First-principles data

| formula | case | method | remark | result |
|---|---|---|---|---|
| bare Rh(111) slab | S atom (bonded to 3 Rh of the surface) of reacted COS (split into CO (on Rh) and S (on Rh)), surface coverage 1.01 nm⁻² | PBEsol ΔSCF on r2SCAN+rVV10 geometries | not checked against measurements; other products may be lower | ΔEB(S 2p3/2) relative to C-bonded S in COS gas with the surface's pre-adsorption work function added -3.65 eV |
| clean NiSi(010) surface (indexed in Pnma with b as the shortest axis) | S atom (in CH3S; bonded to C, and to 2 Si of the surface) of reacted MeSH (split into CH3S (on Si) and H (on Si)), surface coverage 0.89 nm⁻² | r2SCAN ΔSCF on r2SCAN+rVV10 geometries | not checked against measurements; the thin slab distorts; the surface is metastable, as it has a lower form; other products may be lower | core-level S 2p3/2 binding-energy shift (relative to S bonded to H and C in gaseous MeSH, after adding the adsorbate-free surface's work function) -1.85 eV; initial-state part of the S 2p3/2 shift (relative to S bonded to H and C in gaseous MeSH, after adding the adsorbate-free surface's work function) 1.84 eV; final-state (screening) part of the S 2p3/2 shift (relative to S bonded to H and C in gaseous MeSH, after adding the adsorbate-free surface's work function) -3.69 eV |
| amorphous InGaZnO4 with a surface OH density of 6.9 nm⁻² | S atom (bonded to H and C, and to Ga of the surface; donating an H bond to O) of intact adsorbed EtSH, surface coverage 0.86 nm⁻² | r2SCAN ΔSCF on r2SCAN+rVV10 geometries | not checked against measurements; one small patch, and a learned potential made the glass; the surface is metastable, as it has a lower form | S 2p3/2 core-level shift (CLS) referenced to S bonded to H and C in gas-phase C2H5SH -0.69 eV; initial-state part of the S 2p3/2 shift (relative to S bonded to H and C in gaseous EtSH) 0.95 eV; final-state (screening) part of the S 2p3/2 shift (relative to S bonded to H and C in gaseous EtSH) -1.64 eV |
| pristine am-Al2O3 surface | S atom (in SH; bonded to H, and to Al of the surface) of reacted H2S (split into SH (on Al) and H (on O)), surface coverage 0.90 nm⁻² | PBEsol ΔSCF on r2SCAN+rVV10 geometries | not checked against measurements; one small patch, and a learned potential made the glass; other products may be lower | S 2p3/2 binding energy shift relative to S bonded to 2 H in gas-phase H2S -2.50 eV |
| amorphous SiO2 with a surface OH density of 4.1 nm⁻² | S atom (in C2H5S; bonded to C, and to Si of the surface) of the adsorbed product of the step OH* + EtSH → SEt* + H2O, surface coverage 0.69 nm⁻² | PBEsol ΔSCF on r2SCAN+rVV10 geometries | not checked against measurements; one small patch, and a learned potential made the glass; the surface is metastable, as it has a lower form; the product may have lower forms | S 2p3/2 core-level shift (CLS) referenced to S bonded to H and C in gas-phase C2H5SH -0.83 eV |
| bare RuAl(110) | S atom (in FS; bonded to F, and to 2 Ru of the surface) of reacted SF4 (split into FS (on Ru), F (on Al) and 2 × F (on Al and Ru)), coverage 1.00 per nm² | r2SCAN ΔSCF on r2SCAN+rVV10 geometries | not checked against measurements; other products may be lower | S 2p3/2 binding energy shift relative to S bonded to 4 F in gas-phase SF4, with the work function of the adsorbate-free surface added -9.66 eV; initial-state S 2p3/2 binding energy shift (vs. S bound to 4 F in gaseous SF4, work function of the adsorbate-free surface added) -4.92 eV; screening contribution to the S 2p3/2 binding energy shift with respect to S bound to 4 F in gaseous SF4, with the work function of the adsorbate-free surface added -4.74 eV |
| (2×1)-reconstructed Si(100) surface with one Si–OH and one Si–H per dimer, all Si–OH on the same side of the row | S atom (bonded to 2 Si of the surface) of adsorbed atomic S, surface coverage 0.85 nm⁻² | PBEsol ΔSCF on r2SCAN+rVV10 geometries | not checked against measurements; a bond of the surface opens | S 2p3/2 binding energy shift relative to S bonded to 2 H in gas-phase H2S -3.92 eV |
| clean TiN(100) slab | S atom (bonded to 3 O and C) of intact adsorbed MeSO3H, surface coverage 0.86 nm⁻² | r2SCAN ΔSCF on r2SCAN+rVV10 geometries | not checked against measurements; at best metastable, as a reacted form is lower | core-level S 2p3/2 binding-energy shift (relative to S bonded to 3 O and C in gaseous MeSO3H, after adding the adsorbate-free surface's work function) -2.31 eV; initial-state part of the S 2p3/2 shift (relative to S bonded to 3 O and C in gaseous MeSO3H, after adding the adsorbate-free surface's work function) 0.97 eV; final-state (screening) part of the S 2p3/2 shift (relative to S bonded to 3 O and C in gaseous MeSO3H, after adding the adsorbate-free surface's work function) -3.28 eV |